[MEAM (force field)] Fe2CoNi (P-6m2): elastic constant C44 = 59.40 GPa, Poisson's ratio (Hill average) = 0.338, longitudinal speed of sound in a polycrystal = 5.873 km/s, transverse speed of sound in a polycrystal = 2.902 km/s, elastic Debye temperature = 430.6 K
[PBE] hexagonal NbMoS2Se2 (P-6m2, hexagonal) (remark: doubtful: it includes the strain energy of another functional's geometry): energy of formation = -0.84 eV/atom